Simulation summary

Be1 O3 Si1 (R-3); r2SCAN meta-GGA; bulk modulus B: 113 GPa
Cu4O (P63/mmc); r2SCAN meta-GGA (remark: the magnetic order is undecided); net spin moment: 0.00 Bohr magnetons per atom
Co2Sn5 (C2/c); r2SCAN meta-GGA; density: 8.46 g/cm3; E_hull (compound itself excluded from the hull): 179 meV per atom; crystal binding energy relative to isolated atoms: 3.50 eV per atom; DOS at the Fermi level: 0.51 per eV per atom
Pt9 Si1 (Cmcm); r2SCAN meta-GGA; net spin moment: 0.00 Bohr magnetons per atom
La2 O5 Sr2 (Cmce); HSE06 hybrid DFT; calculated electronic band gap: 4.95 eV
O4 Se2 Sr1 V2 (P4mm); r2SCAN meta-GGA; ΔEf: -2.10 eV per atom
LiV4TlC42S8 (P1); r2SCAN meta-GGA; calculated electronic band gap: 0.00 eV
O21 Sr7 Ta4 V2 (R32), u: 4.1, j: 0.47, bands: r2scan, kelvin: 600; r²SCAN+DMFT on the frontier bands at 600 K with U = 4.1 eV and J = 0.47 eV, paramagnetic; long-lived local moment along one axis from paramagnetic DMFT on the frontier bands: 1 μ_B
AgHg2FeTe4 (I-42m); r²SCAN+rVV10; net spin moment: 0.00 Bohr magnetons per atom
Te8O17F15 (P1); HSE06 hybrid DFT; mean atomic volume: 15.0 A^3/atom
Fe1 Ga1 Ir1 (Pnma); r²SCAN+rVV10; density: 13.05 g/cm3; E_hull (compound itself excluded from the hull): 72 meV per atom; crystal binding energy relative to isolated atoms: 5.47 eV per atom; DOS at the Fermi level: 0.40 per eV per atom
(001)-oriented Cu2 Mn1 surface (C2/m); r2SCAN meta-GGA; surface formation energy: 1.57 J/m2